Within r2SCAN ΔSCF on r2SCAN+rVV10 geometries, a Zr atom (in C6H18N3O3Zr; bonded to 3 N, and to 2 O of the surface) of the adsorbed product of the step O-Zr(NMe2)3* + O3 → O-Zr(NMe2)2(NMeCH2-OOOH)* (earlier: Zr(NMe2)4 binds at O-H and loses NMe2 as HNMe2) on hydroxylated m-ZrO$_{2}$(-111) at a bridging OH coverage of 4.5 nm⁻² (0.75 nm⁻² coverage) (remark: its lab check passed, but had no case like this; its calibration, in a metal, may not carry over; the product may have lower forms; less sure for a transition metal in a compound) is found to have a core-level Zr 3d5/2 binding energy (from the vacuum level of the adsorbate-free surface, calibrated to one measured line) of 185.41 eV.
Within r2SCAN ΔSCF on r2SCAN+rVV10 geometries, a Zr atom (in ClZr; bonded to Cl, and to 3 O of the surface) of the adsorbed product of the step O-H* + (O)2ZrCl2* → (O)3ZrCl* + HCl (earlier: ZrCl4 binds at O-H and loses Cl as HCl, then the grafted group loses Cl as HCl to another O-H) on amorphous SiO$_{2}$ bearing 4.1 OH groups per square nanometer (0.69 nm⁻² coverage) (remark: its lab check passed, but had no case like this; one small patch, and a learned potential made the glass; the surface is metastable, as it has a lower form; its calibration, in a metal, may not carry over; the product may have lower forms; less sure for a transition metal in a compound) is found to have a core-level Zr 3d5/2 binding energy (from the vacuum level of the adsorbate-free surface, calibrated to one measured line) of 188.50 eV.